Computed values

formula, system, functional, remark, result
"(2×2)-O/Ir(111), 0.25 ML in fcc hollow sites", "band of the bend of CH bonded to two C and Ir (mixed with the C-C stretch of CH bonded to two C and Ir; the 2nd highest in wavenumber of 6 such; one mode per cell) at the reacting site after the step RuCp2 → Ru(C5H5)* + C5H5*, 1.0 nm² cell", rev-vdW-DF2, such values missed their lab check in r2SCAN+rVV10; the product may have lower forms, harmonic wavenumber 1299 cm⁻¹
elementary step HCOOH* ⟶ CHOH* + O* on a Ru(0001) surface precovered with hexafluoroacetylacetonate at 1.3 nm⁻², "1.59 nm² cell, hfac: hexafluoroacetylacetonate", r2SCAN+rVV10//rev-vdW-DF2, not checked against measurements; an adsorbed state may be short-lived, ΔE_rxn (species adsorbed separately) -0.63 eV
a-Si₃N₄ surface at coverages of 4.3 nm⁻² for NH₂ and 4.3 nm⁻² for NH, "etch step (*N)Si(OH)3 + H2O(g) → *NH + Si(OH)4(g) (H2O breaking the last Si-N back bond, with a neighbouring group of the surface as the proton's relay; once the site has reacted with 2 H2O), at the Si that starts bonded to O at 1.63, O at 1.64, O at 1.64 and N at 1.71 Å, whose 1.71 Å bond breaks, 1.16 nm² cell", HSE06-D3(BJ)//r2SCAN+rVV10, "r2SCAN+rVV10 missed its lab check on barriers; a lower path may exist; its edge-sharing tetrahedra may be unusually reactive; one patch of a glass that a learned potential made; one site of one small amorphous model; the surface is metastable, as it has a lower form", ΔE‡ relative to the adsorbed reactants 3.86 eV; E_TS (relative to separated reactants) 3.25 eV; reverse barrier from the adsorbed products 3.55 eV
W(CH₃)₃Br₂ + Al(CH₃)₃ → W(CH₃)₄Br + Al(CH₃)₂Br (gas-phase ligand exchange), -, PBE0-D3(BJ)//ωB97X-D3(BJ), not checked against measurements; strong spin-orbit coupling is left out, Δ_rH(298 K) -7.1 kJ mol⁻¹